First-principles data

crystal, space group, case, functional, remark, result
tetragonal WMoCuAl5, "P4/mmm, tetragonal", -3% equibiaxial strain in (110), GGA-PBE, -, strain energy per atom 34.36 meV/atom; mean in-plane normal stress in the tension-positive convention -13.09 GPa
monoclinic Co2GeSi, "P21, monoclinic", uniaxially strained by +2% along [100], GGA-PBEsol, -, strain energy per atom 3.249 meV/atom; σ_uniaxial (tensile > 0) 4.571 GPa
TiSnS4, Cm, -3% biaxial strain in the (100) plane, r2SCAN+D3(BJ), -, strain energy per atom 21.64 meV/atom; mean in-plane normal stress in the tension-positive convention -5.505 GPa
monoclinic CoRuNi2Ge4, "Pm, monoclinic", uniaxially strained by -2.4% along [010], SevenNet-0 (machine-learned potential), doubtful: it relaxed to a cell whose proportions differ from the given one's by over 8%, strain energy per atom 0.360 meV/atom; σ_uniaxial (tensile > 0) -0.345 GPa
ilmenite CdSnO3, R-3, -1.5% biaxial strain in the (0001) plane, PBEsol+D3, -, strain energy per atom 5.410 meV/atom; mean in-plane normal stress in the tension-positive convention -4.454 GPa
monoclinic In6P5As, "Pm, monoclinic", +3% equibiaxial strain in (001), PET-OMAD-S (machine-learned potential), -, strain energy per atom 18.40 meV/atom; mean in-plane normal stress in the tension-positive convention 3.588 GPa
Fe3Co2Ni7, P-4m2, -2.4% biaxial strain in the (001) plane, MEAM (force field), -, strain energy per atom 12.15 meV/atom; mean in-plane normal stress in the tension-positive convention -7.513 GPa
rhombohedral Al2PAs, "R3m, rhombohedral", -0.5% equibiaxial strain in (0001), DFT-LDA, -, strain energy per atom 0.574 meV/atom; mean in-plane normal stress in the tension-positive convention -0.897 GPa
tetragonal Ta4C5, "I4/m, tetragonal", "(001) biaxial strain, ε∥ = +2%, ε⊥ = 0", SevenNet-l3i5 (machine-learned potential), -, strain energy per atom 17.15 meV/atom; mean in-plane normal stress in the tension-positive convention 10.44 GPa
rhombohedral In4PAs3, "R3m, rhombohedral", "(0001) biaxial strain, ε∥ = +4.5%, ε⊥ = 0", GFN1-xTB (tight binding), -, strain energy per atom 39.94 meV/atom; mean in-plane normal stress in the tension-positive convention 4.641 GPa
monoclinic SnGe2Si3N8, "C2/m, monoclinic", uniaxially strained by +3.6% along [100], DFT-LDA, -, strain energy per atom 16.71 meV/atom; σ_uniaxial (tensile > 0) 15.08 GPa
Ag5CuSn2, Pmm2, -1.5% biaxial strain in the (001) plane, MACE-MPA-0 (machine-learned potential), -, strain energy per atom 2.118 meV/atom; mean in-plane normal stress in the tension-positive convention -1.236 GPa
monoclinic Ge2Si, "C2/m, monoclinic", -0.5% equibiaxial strain in (001), Tersoff (force field), -, strain energy per atom 0.584 meV/atom; mean in-plane normal stress in the tension-positive convention -0.869 GPa
orthorhombic Ge3Si11, "Imm2, orthorhombic", uniaxially strained by +3% along [100], Tersoff (force field), -, strain energy per atom 8.122 meV/atom; σ_uniaxial (tensile > 0) 4.255 GPa
tetragonal In4NP2Sb, "P-4m2, tetragonal", under +2.25% shear between [001] and [100], GGA-PBE, -, strain energy per atom 1.288 meV/atom; shear stress component 0.717 GPa
WMoS4, -, "atomically thin sheet, in-plane uniaxial ε = +1%, ⊥ shortest lattice translation", CHGNet 0.3.0 (machine-learned potential), -, "strain energy per atom 0.448 meV/atom; σ2D (uniaxial, tensile positive) 0.472 N/m"
tetragonal Ba2ZrTiO6, "P4mm, tetragonal", -2% equibiaxial strain in (001), rigid-ion Morse (force field), doubtful, strain energy per atom 12.47 meV/atom; mean in-plane normal stress in the tension-positive convention -7.575 GPa
hexagonal WSSe, "P-6m2, hexagonal", +4.5% equibiaxial strain in (0001), PET-OMat-S+D3(BJ) (machine-learned potential), -, strain energy per atom 55.49 meV/atom; mean in-plane normal stress in the tension-positive convention 9.888 GPa
MgCdZnO3, Cm, +1.5% biaxial strain in the (001) plane, SevenNet-l3i5 (machine-learned potential), -, strain energy per atom 2.563 meV/atom; mean in-plane normal stress in the tension-positive convention 1.967 GPa
tetragonal ZrO2, -, uniaxially strained by -1.5% along [001], PET-OMat-S (machine-learned potential), -, strain energy per atom 2.092 meV/atom; σ_uniaxial (tensile > 0) -3.990 GPa
monoclinic Pt2SSe3, "Cm, monoclinic", "(100) biaxial strain, ε∥ = +1.6%, ε⊥ = 0", PBE+D3(BJ), -, strain energy per atom 7.217 meV/atom; mean in-plane normal stress in the tension-positive convention 3.904 GPa
wurtzite HgTe, "P63mc, hexagonal", -1.5% equibiaxial strain in (11-20), PET-MAD-S 1.6+D3(BJ) (machine-learned potential), -, strain energy per atom 2.572 meV/atom; mean in-plane normal stress in the tension-positive convention -0.801 GPa
PtPdSe2S2, -, "atomically thin sheet, uniaxially strained by +1.5% along a shortest lattice vector", PW91, -, "strain energy per atom 1.886 meV/atom; σ2D (uniaxial, tensile positive) 0.734 N/m"
monoclinic SiO2, "C2/c, monoclinic", uniaxially strained by -1.5% along [001], BKS (force field), doubtful: it relaxed to a cell whose proportions differ from the given one's by over 8%, strain energy per atom 0.760 meV/atom; σ_uniaxial (tensile > 0) -1.239 GPa